Calculated properties

[HISS] monoclinic ZrO2 (P21/c), Au on Zr's site, net spin 0 μB at charge -1 and 1 μB at charge -2 (remark: this method missed its lab check): (-2/-1) charge transition level above the VBM = 3.86 eV, (-2/-1) charge transition level below the CBM = 2.28 eV
[PBEsol] individual titanium atom adsorbed on the (0001) surface of ruthenium under an equibiaxial compressive strain of 1.5% (remark: the same calculation in r2SCAN+rVV10 missed its lab check on metal adatoms): ΔE_ads from the free atom (negative = exothermic) = -6.661 eV
[PBEsol ΔSCF on r²SCAN geometries] HfSiO₄ (I4₁/amd, tetragonal), vacancy-vacancy pair (V_{O}–V_{O}), charge -2, atom: Si with 3 O at 1.71 to 1.73 Å, 1.3 Å from the defect (remark: such values missed their lab check; the frozen core may make Si's shifts 10 to 20% too large): Si 2p BE shift vs. pristine crystal = -1.99 eV
[r²SCAN+rVV10] orthorhombic antipolar ZrO₂ (space group No. 61, Pbca) containing neodymium on 6.25% of its cation sites and charge-balancing oxygen vacancies on 1.56% of its O sites, polar-phase (111) in-plane lattice, ε_∥ = 0%, this phase in its lowest-energy epitaxial orientation, single quasirandom Zr₃₀Nd₂O₆₃ supercell: Bader charge of Nd (average) = 2.20 e, Bader charge of Zr (average) = 2.69 e, Bader charge of O (average) = -1.35 e
[r²SCAN with HSE06 band edges] InAlP₂ (P4̄m2, tetragonal), Ta-for-In substitution, under the most favourable growth conditions for the dopant, Δμ_Ta = -1.85 eV and Δμ_In = -0.55 eV relative to the elemental phases (remark: the defect may not keep this charge in a larger cell; not checked against measurements): defect formation energy of the -2 charge state for E_F at the valence band edge = 8.02 eV
[TASK on r²SCAN geometries] antimony-doped R3m InGaZnO₄ with a dopant concentration of 1.4×10²¹ cm⁻³ (11.1% of the zinc sites), crystalline, Ga and Zn in distinct layers, ordered neutral dopants, lattice constants fixed at pristine r2SCAN values, dopant site symmetry m, SOC neglected (remark: not checked against measurements; another form is close in energy, and other methods may prefer it): Fermi energy measured from the bottom of the conduction band = 0.915 eV
[PBEsol] tetragonal P42/nmc Hf₀.₅Zr₀.₅O₂ with Y and P substituting 6.25% and 6.25% of the cations, respectively, zero pressure, one Hf₁₄Zr₁₄Y₂P₂O₆₄ SQS (remark: not checked against measurements; the tetragonal cell is distorted, and is tetragonal only on average): average high-frequency dielectric constant ε_∞ = 5.12
[HSE06] GaN, Ta-for-Ga substitution, charge +1, spin 1/2, about Cs symmetry, nucleus: Ga with 4 N at 1.94 to 1.98 Å, 3.28 Å from the atom with the most spin, mean of 2 alike (remark: rough, as it's sensitive to the k-mesh; the isotropic part lacks core polarization): gallium-69 contact hyperfine constant = 33.0 MHz, ⁶⁹Ga anisotropic hyperfine parameter b (A∥ = a + 2b) = 2.19 MHz
[PBEsol ΔSCF on r²SCAN+rVV10 geometries] α-cristobalite SiO2(101) with 4.9 single silanols per nm², C atom (in a molecule with no bond to the surface; bonded to 3 H and C) of intact adsorbed (1,3-cyclohexadiene)(methylcyclopentadienyl)iridium, coverage 0.61 per nm² (remark: not checked against measurements): core-level C 1s binding-energy shift (relative to C bonded to 3 H and C in gaseous Ir(MeCp)(chd)) = -0.32 eV
[PBEsol] Ge, Be on a lattice site, at the experimental lattice parameter, q = -2, point group T_d: ⟨d(Be–Ge)⟩ (defect Be, 4 neighbors, 64-site cell, 1 k-point) = 2.232 Å
[HSE06 on r²SCAN geometries] α-Ga2O3 (R-3c) with Zr on 3.12% of the Ga sites (1.3×10²¹ cm⁻³), periodic array of neutral dopants, at the undoped r2SCAN lattice, no spin-orbit coupling (remark: not checked against measurements): zone-folding-corrected Fermi velocity ratio v_F(doped)/v_F(undoped band) = 0.99, spectral weight of the band crossing E_F after unfolding = 95 %, fraction of the band's weight on zirconium at the Fermi surface = 1.7 %, site-projected band weight at the Fermi surface (replaced atom, before doping) = 1.6 %
[ωB97M-V//ωB97X-D3(BJ)] gaseous Fe(acac)3, name: tris(acetylacetonato)iron: adiabatic electron affinity EA_ad = 1.98 eV
[rev-vdW-DF2] subsurface interstitial F under the Si/Ti-terminated Ti5Si3(0001) surface, the most weakly bound atom of an adsorbed layer of 10.4 F atoms/nm² (5 per cell), with the others left on the surface, most stable site 2.15 to 4.3 Å deep (remark: this method missed its lab check on pure metals; reference state: metastable, as a structure with one of the layer's atoms under the surface lies lower): energy referenced to fluorine adsorbed on the surface = -0.95 eV
[r2SCAN] orthorhombic antipolar ZrO₂ (space group No. 61, Pbca) containing gallium on 6.25% of its cation sites and charge-balancing oxygen vacancies on 1.56% of its O sites, polar-phase (001) in-plane lattice, ε_∥ = -1%, this phase in its lowest-energy epitaxial orientation, single quasirandom Zr₃₀Ga₂O₆₃ supercell (remark: not checked against measurements): energy referenced to the polar Pca21 film = 2.2 meV per formula unit
[rev-vdW-DF2] the reaction CH3CH(CH3)OH* → CH3CH(CH3)O* + H* on Rh(111) precovered with 9.9 F per nm², 1.01 nm² cell (remark: this method missed its lab check on clean surfaces' barriers; any barrier to entering the layer is left out): TS energy vs. gas-phase reactant = 0.15 eV
[r²SCAN+rVV10] a shorted capacitor of wurtzite AlN (0001) between TaC(110) electrodes, 8 cation planes thick, rock-salt TaC strained to fit the film, abrupt single-domain model (remark: the same calculation in HSE06 missed its lab check; an electrode reconstructed): φ_Bn at the interface where P points from the electrode into the film = 2.68 eV, electron barrier height for polarization directed toward the interface = 2.58 eV, hole injection barrier at the electrode from which the polarization points away = 2.24 eV, p-type SBH (polarization into the interface) = 2.34 eV
[PBEsol on r²SCAN geometries] TiSi₂ (Cmcm, orthorhombic), Sc in solid solution, chemical-potential range limited by precipitation of the pure elements or by vacancies forming spontaneously, without other compounds as competing phases (remark: the same calculation in r2SCAN missed its lab check; this route is in doubt): activation energy for Ti-vacancy-mediated diffusion at equilibrium under Ti-rich conditions, referenced to the most stable site = 8.36 eV, Q (V_Ti mechanism, equilibrium, Si-rich, from the most stable site) = 5.95 eV
[r2SCAN] LiF (Fm3̄m, cubic), under uniaxial tension along [111], all other stress components relaxed: volume strain ε_V in tension at ε = 15% = 12.9 %
[HSE06] vacancy on an O site with S incorporated, near the interface of Al₂O₃ on In₀.₅Ga₀.₅As(001) with As termination, depth 1.0 Å into a-Al₂O₃ above interface 1, the upper In₀.₅Ga₀.₅As(001) face with As termination (remark: one site in one model; includes a wider rearrangement of the stack; not checked against measurements): passivation reaction energy (negative if exothermic) exchanging atoms with orthorhombic S8 (Fermi level at mid-gap of In0.5Ga0.5As) = -1.23 eV, passivation reaction energy (negative if exothermic) from H2S, releasing H2 (Fermi level at mid-gap of In0.5Ga0.5As) = -0.80 eV
[rev-vdW-DF2] reaction Ir(C2H4)2(acac)* → Ir(C2H4)2* + acac* on Ir(211) precovered with 4.4 Al per nm², 1.82 nm² cell, acac: acetylacetonate (remark: this method missed its lab check on clean surfaces' barriers; the barrier may be far too high, as the path may not begin at the reactant's lowest pose; no saddle was found on the path): E_a,app along the proposed path (gas-phase reactant as reference) = -3.08 eV
[ωB97M-V/SMD//B3LYP-D4] intermediate in the aqueous cleavage of the Si-Cl bond of Si(SiH3)3-Cl (a cluster model of silicon after a halogen's etch) by HF, 2 further explicit waters, etchant at 1 mol/L, associative path; at this point: adduct: Si-Cl WBO (bond to leaving group) = 0.30, IAO charge on the central Si atom = 0.43 e, partial charge on the leaving chlorine from intrinsic atomic orbital analysis = -0.68 e, Si-F WBO (newly formed bond) = 0.42
[B2GP-PLYP-D3(BJ)//ωB97X-D3(BJ)] the gas-phase ion-pair formation e⁻ + HfCl(NMe2) → HfCl⁻ + NMe2⁺ (rearranged) + e⁻ (remark: not checked against measurements; the spin-orbit correction may lower a closed shell slightly too much): thermodynamic energy threshold E_thr at 0 K = 9.62 eV
[HSE06 on r²SCAN geometries] amorphous ternary oxide containing indium and zinc in a mole ratio of 1 to 3, hydroxyl's O at an O vacancy holding two H (charge +2) (remark: such values missed their lab check; a learned potential made the glass): mean magnitude of the ¹⁷O quadrupolar coupling constant C_Q over 7 sites = 5.45 MHz, ¹⁷O NMR quadrupolar coupling magnitude abs(C_Q), lowest of 7 sites = 4.11 MHz, ¹⁷O NMR quadrupolar coupling magnitude abs(C_Q), highest of 7 sites = 6.41 MHz, standard deviation (1σ) of the magnitude of the ¹⁷O quadrupolar coupling constant C_Q over 7 sites = 0.85 MHz
[ωB97M-V//r²SCAN+rVV10] InMe3 adsorbed on InP(100)-(2×2), ending in P dimers with one H each, coverage 0.72 per nm², reacted: split into InC2H6 (on P) and CH3 (on P), 1 In-C bond opened (remark: not checked against measurements; other products may be lower): adsorption energy with surface reaction, referenced to the gas-phase molecule (exothermic negative) = -2.31 eV
[transition-state theory on rev-vdW-DF2//r²SCAN+rVV10] MgO(100) surface without adsorbates, reaction Si2Cl6 → SiCl3* + SiCl3* (dissociative adsorption; SiCl3 = trichlorosilyl), in-plane supercell area 1.41 nm² (remark: r2SCAN+rVV10 missed its lab check on barriers): log rate (base 10, s⁻¹ per free site) with the gas at 1 Torr as the initial state, at 300 °C = -3.2, log rate (base 10, s⁻¹ per free site) with the gas at 1 Torr as the initial state, at 400 °C = -2.7, decadic logarithm of the kinetic constant in 1/s from the starting configuration of the reaction path at 100 °C = 3.1, decadic logarithm of the kinetic constant in 1/s from the starting configuration of the reaction path at 200 °C = 5.0, decadic logarithm of the kinetic constant in 1/s from the starting configuration of the reaction path at 300 °C = 6.2, decadic logarithm of the kinetic constant in 1/s from the starting configuration of the reaction path at 400 °C = 7.1
[CCSD(T)//ωB97X-D3(BJ)] gas-phase dissociative electron attachment e⁻ + IrCp(NH3) → Ir(NH3) + Cp⁻ (remark: not checked against measurements): thermodynamic energy threshold E_thr at 0 K = 1.80 eV
[LC-ωPBE-D3(BJ)/SMD//B3LYP-D4] aqueous cleavage of the Si-O bond of Si(OH)3-OB(OH)3⁻ (a cluster model of borosilicate glass) by two HF, reactants plus 3 explicit H2O, preformed etchant complex conc. 1 M, associative mechanism (remark: this method missed its lab check): Gibbs free energy change from the separated reactants to the product complex at 25 °C = -14.9 kJ mol⁻¹
[PBEsol] diffusion of the substitutional W–Ni-vacancy pair along the Σ3 (112)[11̄0] STGB of CsCl-type NiAl (remark: not checked against measurements): defect segregation energy with respect to bulk NiAl (negative = bound) = -0.51 eV
[rev-vdW-DF2] surface dissociation step AlCl₃F* + * → AlCl₂F* + Cl* on Al/Ru-terminated RuAl(110) (remark: this method missed its lab check): energy barrier for the surface reaction from the adsorbed initial state = 0.18 eV
[r²SCAN+rVV10] cobalt cluster (n = 4) on a bare alpha-phase MoO₃(010) substrate, non-reacted adsorption configuration (remark: this method missed its lab check; may include a change of the surface itself; an atom lies within the surface; the flat form isn't level): E_upright/heaped − E_flat = 0.32 eV
[r²SCAN with HSE06 band edges] ferroelectric LiNbO3 (R3c), interstitial Ag, with the pure elements as reservoirs (remark: a lower state may be missing; the guest may have taken a host atom's site; not checked against measurements): formation energy (E_F = E_g/2) = 1.78 eV, q minimizing the formation energy E_f(q) at E_F = E_g/2 above the VBM = 1 e
[r2SCAN] a-In–Ga–Zn–O with cation ratio In:Ga:Zn = 1:3:6, Zn atom (neighbours O at 1.97, 1.98, 2.07, 2.23 and 2.29 Å; nearest metal Zn at 2.88 Å; 2.5 Å from the defect) at interstitial H (charge +1; as a hydroxyl; nearest metals Zn at 2.3 Å, Zn at 2.4 Å, Zn at 2.5 Å, Ga at 2.8 Å and Zn at 2.8 Å) (remark: not checked against measurements; a learned potential made the glass; without the cell's charged background, about 0.2 eV higher per unit of positive charge; with the core hole its sign may differ): initial-state contribution to the Zn 1s binding energy shift from the average over Zn atoms in the defect-free film = 0.32 eV, initial-state Zn 1s core-level binding energy shift relative to the same atom in the defect-free structure = 0.48 eV